First-principles data

With PBEsol, we obtain for Mn5PtPdNi3 (space group Amm2, orthorhombic) a net magnetization of 2.2 μ_B/atom.
With r2SCAN, we obtain for distorted-rutile niobium dioxide (space group I41/a, tetragonal) a lowest zone-centre optic mode frequency (negative when imaginary) of 72.15 cm^-1.
With r2SCAN, we obtain for Tl5Br4I (space group C2/m) a cell length a of 15.80 angstrom, a b of 4.784 angstrom, a unit-cell edge length c of 11.68 angstrom, a calculated density of 6.343 g/cm3, a mean NN distance of 3.340 angstrom and a lattice parameter β (conventional cell) of 119.4 °.
With MGGAC, we obtain for ordered BaIn2.5Al1.5 (space group P-4m2, tetragonal) (remark: doubtful) a density of states within about 0.2 eV of the Fermi energy of 0.229 states/eV per atom.